Calculated properties

| Formula | System | Method | Remark | Magnitude of the difference between its faces' vacuum levels [eV] |
|---|---|---|---|---|
| a free-standing (110) film of 6 cation layers cut from tetragonal (P42/nmc) HfO2 | indexed on a 3.6 × 3.6 × 5.2 Å cell, with 1 × (O replaced by NH) on each face per 26 Å² cell | r²SCAN on r²SCAN+rVV10 geometries | not checked against measurements; the film left that phase as it relaxed, and what it became depends on the search; sensitive to the arrangement of H | 0.00 |
| a free-standing (001) film of 6 cation layers cut from monoclinic (P21/c) Hf0.5Zr0.5O2 | Hf and Zr in alternate planes, with 4 H2O taken up on each face per 27 Å² cell | r²SCAN on r²SCAN+rVV10 geometries | not checked against measurements; some molecules are loosely bound and turn easily; sensitive to the arrangement of H | 1.43 |
| a free-standing (112) film of 8 cation layers cut from tetragonal (P42/nmc) ZrO2 | indexed on a 3.6 × 3.6 × 5.2 Å cell, with 1 × (O replaced by NH) on each face per 37 Å² cell | PBEsol on r²SCAN+rVV10 geometries | not checked against measurements; it may have no barrier to the lower form; sensitive to the arrangement of H; only metastable | 0.01 |